crystal, space group, case, theory, remark, result, lab value
BaTiO3, C2/m, "(001) surface, 18.1 Å film", DFT-r2SCAN, -, theoretical lowest direct band-gap energy E_dir 3.580 eV, "bulk BaTiO3 (tetragonal, P4mm): smallest direct gap = 3.13 eV (single crystal, 298 K, from k^2 extrapolation, optical absorption edge)"
(010)-oriented Cs2Se surface, Fdd2, 4.8 Å thick, PBEsol+D3(BJ), -, theoretical lowest direct band-gap energy E_dir 1.791 eV, -
Ag7Cu2, P-3m1, "Pt substituting for Ag (site 2 of 4), 1 in 28", TM, doubtful: it includes the strain energy of another functional's geometry, substitution energy E_sub -0.34 eV, -
(11-20)-oriented TiSe surface, P-6m2, 10.1 Å thick, DFT-r2SCAN, -, average DOS within approximately ±0.2 eV of the Fermi level 0.515 states/eV per atom, -
USb2, P4/nmm, "phosphorus at the antimony position (5-fold site), sublattice concentration 1/16", DFT (LDA), -, average DOS within approximately ±0.4 eV of the Fermi level 2.210 states/eV per atom; spin polarization ratio near the Fermi energy -0.17 %; total spin magnetic moment of the cell 0.106 μ_B; largest on-site spin moment 1.768 μ_B, -
Mg2Ga5, I4/mmm, "indium at the magnesium position, sublattice concentration 1/12", DFT-PBEsol, -, average DOS within approximately ±0.4 eV of the Fermi level 0.279 states/eV per atom, -
HfTe3, P-1, -, HSE06+D3(BJ), -, theoretical band gap 0.00 eV, -
D022 Pd3In, -, "copper at the palladium position (site 1 of 2), sublattice concentration 1/24", r2SCAN+rVV10, -, average DOS within approximately ±0.4 eV of the Fermi level 0.414 states/eV per atom, -
K2AgNiBr6, R-3, "(10-10) surface, 4.2 Å film", DFT (LDA), doubtful: it includes the strain energy of another functional's geometry, surface energy 0.33 J m⁻², -
Ta2Co, I4/mcm, "iron at the cobalt position, sublattice concentration 1/8", DFT-PBEsol, -, substitution energy E_sub 0.34 eV, -
(100)-oriented CaZn3Ga surface, I4mm, 6.3 Å thick, WC, -, workfunction 3.37 eV, -
SrAgZn2In, C2, "lithium at the silver position, sublattice concentration 1/5", DFT-PBEsol, -, average DOS within approximately ±0.4 eV of the Fermi level 0.500 states/eV per atom, -